bixbyite indium(III) oxide in Ia-3, No. 206, H interstitial defect, charge +1, atom: O with 1 H at 0.99 Å, 4 In at 2.24 to 2.68 Å and 1 O at 2.60 Å, 1.0 Å from the defect by HSE06 ΔSCF on r2SCAN geometries (remark: such values missed their lab check; r2SCAN's shift here is over 25% off that measured for like bonds) -> change in oxygen 1s binding energy from its perfect-crystal value 2.27 eV
indium gallium oxide (amorphous, 1 In per 1 Ga), O atom (neighbours Ga at 1.90 Å (which has 4 O), Ga at 2.01 Å (5 O), Ga at 2.08 Å (6 O), In at 2.25 Å (6 O); 3.87 Å from the defect) at interstitial H (charge -1; as H on metal; nearest metals In at 1.9 Å, In at 2.3 Å, In at 2.7 Å, In at 3.2 Å and Ga at 3.4 Å) by LAK ΔSCF on r2SCAN geometries (remark: not checked against measurements; a learned potential made the glass; usually not the lowest form at this charge; without the cell's charged background, about 0.2 eV higher per unit of positive charge) -> O 1s binding energy relative to the average for oxygen in the defect-free film 0.19 eV
amorphous 1:4:1 indium-gallium-zinc oxide, O atom (neighbours Ga at 1.86 Å (which has 4 O), Ga at 1.92 Å (5 O), In at 2.09 Å (5 O)), defect-free, quenched sample 2 by HSE06 ΔSCF on r2SCAN geometries (remark: not checked against measurements; a learned potential made the glass) -> O 1s binding energy relative to the average for oxygen in the defect-free film 0.31 eV
α-cristobalite SiO2(101) with 4.9 single silanols per nm², O atom (in C2H7O2Si; bonded to O and Si) of the adsorbed product of the step O-SiMe2(NMe2)* + H2O2 → O-SiMe2(OOH)* + HNMe2 (earlier: SiMe2(NMe2)2 binds at O-H and loses NMe2 as HNMe2), coverage 0.61 per nm² by PBEsol ΔSCF on r2SCAN+rVV10 geometries (remark: not checked against measurements; the product may have lower forms; less sure, as electrons probably drifted into a level that the hole pulls down) -> O 1s XPS chemical shift vs. O bonded to both H and O in the free H2O2 molecule -2.11 eV
Si(100)-(2×1) with every dimer capped by one OH and one H, the OH groups aligned on one side of the row, O atom (bonded to 2 Si of the surface) of reacted RuO4 (split into O2Ru (on Si) and 2 × O (on Si)), coverage 0.85 per nm² by r2SCAN ΔSCF on r2SCAN+rVV10 geometries (remark: not checked against measurements; other products may be lower) -> ΔBE(O 1s) vs. O bonded to Ru in RuO4(g) -3.69 eV, initial-state component of the O 1s binding energy shift with respect to O bound to Ru in gaseous RuO4 -2.40 eV, final-state contribution to the O 1s core-level shift relative to O bonded to Ru in gas-phase RuO4 -1.29 eV
indium zinc oxide (amorphous, 1 In per 2 Zn), O atom (of a hydroxyl; neighbours Zn at 1.98 Å (which has 4 O), Zn at 2.12 Å (4 O), In at 2.57 Å (6 O); H at 0.973 Å; 0.97 Å from the defect) at interstitial H (charge -1; as a hydroxyl; nearest metals Zn at 2.5 Å, Zn at 2.5 Å, Zn at 2.7 Å, In at 2.9 Å and Zn at 3.1 Å) by r2SCAN ΔSCF (remark: a learned potential made the glass; it may ionize in a larger cell; metals trap two of the electrons, and in HSE06 such forms are almost never as stable as charge +1; includes a lasting rearrangement of the glass; without the cell's charged background, about 0.2 eV higher per unit of positive charge) -> O 1s binding energy relative to the average for oxygen in the defect-free film 1.71 eV
amorphous 2:1:2 indium-gallium-zinc oxide, O atom (neighbours Ga at 1.80 Å (which has 4 O), In at 2.11 Å (5 O), In at 2.17 Å (5 O); 1.6 Å from the defect) at an O vacancy (charge +2; the missing O was bonded to 2 In, 1 Ga and 1 Zn; nearest metals Zn at 2.0 Å, Ga at 2.4 Å, In at 2.4 Å, In at 2.4 Å and Zn at 3.2 Å) by HSE06 ΔSCF on r2SCAN geometries (remark: not checked against measurements; a learned potential made the glass; includes a lasting rearrangement of the glass; without the cell's charged background, about 0.2 eV higher per unit of positive charge) -> O 1s binding energy relative to the average for oxygen in the defect-free film 0.86 eV
amorphous In-Ga-Zn oxide (In:Ga:Zn = 2:2:1), O atom (neighbours Ga at 1.91 Å (which has 5 O), Zn at 2.08 Å (4 O), In at 2.16 Å (6 O), In at 2.17 Å (6 O)), defect-free, quenched sample 7 by HSE06 ΔSCF on r2SCAN geometries (remark: not checked against measurements; a learned potential made the glass) -> O 1s binding energy relative to the average for oxygen in the defect-free film -0.09 eV